First-principles data

(100)-oriented Si$_{0.5}$Ge$_{0.5}$ (2×1 reconstruction, starting termination of one H per dimer atom, subsequent HF uptake of 1.6 nm⁻²), recoil ejection of H from the surface, kick along the outward normal to the H atom, which has 1 H-Ge bond to the surface and is outermost, 1.22 nm² cell at 0 K by r²SCAN molecular dynamics (remark: not checked against measurements; from the kinematics of one elastic head-on hit from behind, so not a sputtering threshold) -> minimum incident He ion energy to reach the recoil threshold 5.04 eV, minimum incident Ne ion energy to reach the recoil threshold 17.9 eV, minimum incident Ar ion energy to reach the recoil threshold 33.7 eV, minimum incident Kr ion energy to reach the recoil threshold 68.9 eV, minimum incident Xe ion energy to reach the recoil threshold 107 eV, min. e-beam energy for threshold recoil 1.49 keV